crystal  space group  theory  result
Ge3PbC4  Pm  DFT (LDA)  formation energy 0.90 eV per atom
CaYAgGa  F-43m, no. 216  DFT-r2SCAN  density of states within about 0.2 eV of the Fermi level 0.499 states/eV per atom; mean Fermi velocity 5.713 10⁵ m/s; Drude plasma energy (mean over directions) 4.576 eV; resistivity times mean free path, ρλ (mean over directions) 14.04 10⁻¹⁶ Ω m²